* CsCl-type FeRh: r2SCAN K0 218 GPa
* GaBAs2 (P-4m2), lattice fixed to that of AlBAs2: PBE K0 86 GPa
* B2 CsBr: PET-MAD-S 1.6 (machine-learned potential) K0 14 GPa; vs experiment: bulk modulus = 16.7 GPa
* rock-salt TiC (Fm-3m): PBE K0 250 GPa; vs experiment: bulk modulus = 240 GPa
* TiMoCoAl5 (P4/mmm): SevenNet-l3i5 (machine-learned potential) K0 130 GPa
* InGa2P3 (P63mc): GFN1-xTB (tight binding) K0 72 GPa
* InGaAlP3 (P3m1): PET-OMat-S (machine-learned potential) K0 70 GPa
* SrSn3 (Pm-3m), on the lattice of SrPb3: PBE+D3(BJ) K0 27 GPa